First-principles data

The point defect Vac_{In} in indium gallium zinc oxide InGaZnO4 in P2/m (Ga and Zn ordered in rows, charge -1, spin 1, on the In site with 6 O at a mean 2.19 Å, about C2h symmetry) was studied in HSE06 (remark: this charge is never the stable one), where its net spin on all the Ga atoms equals 0.00 electrons, its net spin on all the In atoms equals -0.02 electrons, its net spin on all the O atoms equals 2.01 electrons and its net spin on all the Zn atoms equals 0.01 electrons. Within ωB97M-V//ωB97X-D3(BJ), the metathesis reaction AlF3 + AlCl3 → AlClF2 + AlCl2F in the gas phase (remark: not checked against measurements) is found to have a reaction enthalpy at 298 K of -1.5 kJ/mol, a Gibbs energy of reaction at 100 °C and 1 bar of -8.6 kJ/mol, a Gibbs energy of reaction at 200 °C and 1 bar of -10.5 kJ/mol, a Gibbs energy of reaction at 300 °C and 1 bar of -12.5 kJ/mol and a Gibbs energy of reaction at 400 °C and 1 bar of -14.4 kJ/mol. thermal ALD of Ru on Ru(0001) from Ru(PhEt)(chd), then NH3, then H2 (doses: 10 Pa for 2 s then 100 Pa for 10 s then 100 Pa for 10 s, with 5 s purges, PhEt: ethylbenzene, chd: 1,3-cyclohexadiene) was studied in a mean-field microkinetic model on rev-vdW-DF2 (worse than guessing on published processes) (remark: this model missed its lab check; the model has no sink for the precursor's carbon, so any that stays limits growth; no growth of Ru, with solid C favoured; that may be false, as this functional puts deposition too far uphill; not yet steady), where its net Ru growth per cycle (100 °C) equals 0.0082 atoms/nm². Within harmonic transition-state theory on optB88-vdW//rev-vdW-DF2, the dissociation of SiH3OC(CH3)(CHC(CH3)(O))* into SiH2OC(CH3)(CHC(CH3)(O))* and H* on Si-terminated IrSi(011) (lattice parameters b < a < c) (remark: the same calculation in rev-vdW-DF2 missed its lab check on barriers; a lower, chelated state may have been missed; the saddle has no imaginary mode on a rigid slab; it probably has a faster way to split; the saddle is mainly another motion than the bond's breaking) is found to have a log10 of the forward rate constant in s⁻¹ (200 °C) of 12.0, a log10 of the forward rate constant in s⁻¹ (300 °C) of 12.1 and a log10 of the forward rate constant in s⁻¹ (400 °C) of 12.1. the gas-phase dissociation Ge(NMe2)4⁺ → Ge(NMe2)3 + NMe2⁺ was studied in ωB97M-V//ωB97X-D3(BJ) (remark: not checked against measurements; a ground state's spin is unsure; the ion is taken intact, though it has a lower isomer), where its dissociation energy at 0 K equals 4.74 eV. Within ωB97M(2)//PBE0-D3(BJ), the gas-phase reaction Hf(NMe2)4(OH2) → Hf(NMe2)4 + H2O (remark: not checked against measurements; a species has a lower, rearranged form) is found to have a bond dissociation enthalpy at 298 K of 30.4 kJ/mol. Within PBEsol on HSE06 geometries, the point defect H_{i} in hafnium zirconium oxide HfZrO4 in Pc (polar orthorhombic phase, Hf and Zr in alternate (001) planes, charge 0, spin 1/2, about C1 symmetry, nucleus: Zr with 7 O at 2.10 to 2.29 Å and 1 H at 2.56 Å, with the most spin) (remark: hardly checked against measurements for such a metal; this charge is never the stable one; the orbital term is left out, and may be large; the isotropic part lacks core polarization) is found to have an axial ⁹¹Zr hyperfine coupling b (A∥ = a + 2b) of -14.9 MHz. Within harmonic transition-state theory on r²SCAN+rVV10//rev-vdW-DF2, *AlHF2 → *AlHF + *F on RuAl(100) (Al-terminated) (remark: the same calculation in rev-vdW-DF2 missed its lab check on barriers) is found to have a log10 of the forward rate constant in s⁻¹ (200 °C) of 0.2, a log10 of the forward rate constant in s⁻¹ (300 °C) of 2.4, a log10 of the forward rate constant in s⁻¹ (400 °C) of 4.0, a log10 of the backward rate constant in s⁻¹ (300 °C, per site at unit coverages) of 8.8 and a log10 of the reaction probability per collision from the gas (300 °C) of 0.0. an isolated pair of neutral Br and Pb atoms (lowest electronic state found, spin-unrestricted) was studied in scalar-relativistic CCSD(T) (remark: unlike r2SCAN's), where its net number of unpaired spins (0.7 Å apart) equals 1. Within CCSD(T)//ωB97X-D3(BJ), the gas-phase dissociative electron attachment e⁻ + PH2(iPr) → PH(iPr) + H⁻ (remark: not checked against measurements) is found to have a thermochemical threshold energy at 0 K of 2.72 eV. An In atom (bonded to 6 O; 3.55 Å from the defect) at an O vacancy (charge 0; the missing O was bonded to 2 In and 2 Zn; nearest metals Zn at 1.8 Å, In at 1.9 Å, Zn at 2.2 Å, In at 2.5 Å and In at 2.9 Å) in amorphous 2:1:2 indium-gallium-zinc oxide was studied in r2SCAN (remark: such values missed their lab check, which had only other elements; a learned potential made the glass; it may ionize in a larger cell), where its quadrupole coupling C_Q of ¹¹⁵In equals 139 MHz and its field-gradient asymmetry η equals 0.79. Within B2GP-PLYP-D3(BJ)//ωB97X-D3(BJ), dissociative electron attachment to gas-phase Ta(SH)4 yielding rearranged Ta(SH)3⁻ and SH (remark: not checked against measurements) is found to have a thermochemical threshold energy at 0 K of 0.39 eV. Within LAK on r²SCAN geometries, a Ga atom (bonded to 5 O; to 6 O without the defect; 1.98 Å from the defect) at an O vacancy (charge 0; the missing O was bonded to 4 Ga; nearest metals Ga at 1.4 Å, Ga at 2.0 Å, Ga at 2.1 Å, Ga at 2.2 Å and Ga at 3.4 Å) in a-Ga2O3 (remark: such values missed their lab check; a learned potential made the glass) is found to have a quadrupole coupling C_Q of ⁷¹Ga of -19.5 MHz. A Ga atom (neighbours O at 1.81, 1.82, 1.87 and 1.91 Å; nearest metal Zn at 3.08 Å; 2.39 Å from the defect) at interstitial H (charge +1; as a hydroxyl; nearest metals Ga at 2.4 Å, Zn at 2.5 Å, Ga at 2.9 Å, In at 3.0 Å and In at 3.0 Å) in amorphous 1:3:2 indium-gallium-zinc oxide was studied in r2SCAN (remark: such values missed their lab check; a learned potential made the glass), where its quadrupole coupling C_Q of ⁷¹Ga equals 15.9 MHz and its field-gradient asymmetry η equals 0.83. Zr-N cleavage by aqueous OH⁻ etchant on surface-oxidized Zr nitride (surface cluster model Zr(OH)3-NH2) (extra explicit H2O: 3, etchant: 1 mol/L, reaction type: hydrolysis) was studied in PBE0-D3(BJ)/SMD//B3LYP-D4 (remark: this method missed its lab check; the metal has fewer neighbors than in many solids, so may react far more easily than its film; the metal may hold too few waters; ωB97M-V's barriers on metals are below measured ones), where its Gibbs energy barrier at 25 °C (largest rise from the reactants or any minimum reached first) equals 36.9 kJ/mol and its log10 of the Eyring rate per bond in s⁻¹ (25 °C, 1 mol/L of etchant) equals 6.3. The reaction Si-C + H2O → Si-OH + H-C of one molecule with one Si-C bond in Si28B24N54C8H10 model of amorphous SiBCN with 8 at.% hydrogen (for a single 1.82 Å bond selected for its low transition-state energy, attacked Si coordinated by 3 N and 1 C, leaving C by 1 B and 2 Si at 106° and 133° to that bond) was studied in r²SCAN+rVV10 (remark: the glass is a bond-switching model; other bonds change too; this glass's gap and easiest reactions may be those of defects; counted from a lower form of the glass), where its zero-point correction to the energy of the molecule beside the bond before it reacts (relative to the free gas and the empty glass) equals 0.08 eV.